When TiZn3 (space group No. 123) is calculated with HSEsol+SOC (remark: doubtful), the average Fermi velocity is 7.193 10⁵ m/s.

We ran r²SCAN on MgNbRuNi (space group No. 216) and found that its mass density is 7.878 g/cm3, its mean nearest-neighbour (NN) spacing is 2.667 Å, its unit-cell parameter a is 6.158 Å and its mean distance between the ruthenium site and the 8 closest atoms is 2.667 Å.

When KTlBa2Br6 (space group R3) is calculated with PET-MAD-S 1.6 (machine-learned potential), the Voigt–Reuss–Hill shear modulus is 3.89 GPa, the modulus of elasticity (Hill average) is 10.79 GPa, the elastic stiffness c11 is 23.02 GPa, the elastic stiffness c12 is 16.86 GPa, the elastic stiffness c13 is 12.72 GPa and the elastic stiffness c33 is 17.72 GPa.

When Cs2HgSnS4 (space group No. 5) is calculated with AK13, the electron effective mass is 0.98 m₀.

When LaF2I (space group R-3m) is calculated with HSE06+D3, the computed Eg is 4.79 eV.

We ran HSEsol on BeZnTe2 (space group No. 26) and found that its mean atomic volume is 24.8 Å³ per atom.

When ScInAuAl (space group No. 47) is calculated with r²SCAN (remark: without LO-TO splitting), the highest optical phonon frequency at Γ is 285 cm-1.

We ran LDA (VWN) on MnSF (space group P3m1) (remark: not the ground state) and found that its total magnetic moment per atom is 1.32 Bohr magnetons per atom.

We ran LDA on MoCuAl2 (space group No. 123) and found that its DOS within ~0.2 eV of EF is 0.639 states/eV per atom, its average Fermi velocity is 3.232 10⁵ m/s and its largest single-site spin moment (m_max) is 0.000 μ_B.

We ran PBEsol on KHCl2 (space group No. 166) (remark: doubtful) and found that its hole effective mass mh* harmonically averaged over directions is 1.980 m₀.

We ran SevenNet-l3i5 (machine-learned potential) on L21 Fe2MnGa (space group No. 225) (remark: not the ground state; without LO-TO splitting) and found that its highest optical phonon frequency at Γ is 264 cm-1.

When 6R-PbI2 is calculated with GW (G₀W₀@PBE), the computed smallest direct gap is 3.171 eV. As measured, PbI2 (hexagonal, P-3m1) has a band gap of 2.3 eV (300 K, direct).

We ran r²SCAN on CsBrF2 (space group No. 58) and found that its mean atomic volume is 27.8 Å³ per atom.

We ran SCAN+rVV10 on SrScGa2 (space group No. 38) and found that its DOS within ~0.2 eV of EF is 0.622 states/eV per atom and its average Fermi velocity is 3.782 10⁵ m/s.

When ScGe2SbS5 (space group No. 8) is calculated with HSE06, the average distance from the S site to its first coordination shell is 2.760 Å.

When Pt2CuAl (space group No. 47) is calculated with HSE06, the mean atomic volume is 13.8 Å³ per atom.

When InVO4-I is calculated with HSE06, the computed smallest direct gap is 4.678 eV.

We ran HSE06 on BaMg2P2O8 (space group No. 147) and found that its computed smallest direct gap is 6.684 eV.

We ran DD-RSH-CAM on NaYOsH6 (space group No. 216) and found that its computed smallest direct gap is 5.052 eV.

We ran PET-OMAD-S (machine-learned potential) on CsK2Sb (space group Fm-3m) (remark: without LO-TO splitting) and found that its highest optical phonon frequency at Γ is 110 cm-1.

When TaNb (space group No. 67) is calculated with r2SCAN+SOC, the formation energy per atom is 0.00 eV/atom.

We ran MEAM (force field) on Ti3Pd5 (space group No. 123) ((110) in-plane biaxial strain of +1.6%) and found that its energy relative to the unstrained structure is 7.262 meV atom⁻¹ and its mean in-plane stress (negative in compression) is 4.597 GPa.

We ran r²SCAN on MgZnO2 (space group P4/mmm) (-3% uniaxial strain along [110]) and found that its lattice thermal conductivity at 300 K, averaged over x, y and z is 20.16 W m⁻¹ K⁻¹, its κL perpendicular to c at 300 K is 21.84 W m⁻¹ K⁻¹, its lattice thermal conductivity parallel to c (300 K) is 16.80 W m⁻¹ K⁻¹ and its lattice thermal conductivity (κxx + κyy + κzz)/3 at 300 K with one isotope per element is 20.76 W m⁻¹ K⁻¹.

When Rb2InBiBr6 (space group No. 146) is calculated with CAM-B3LYP, the mean atomic volume is 42.6 Å³ per atom.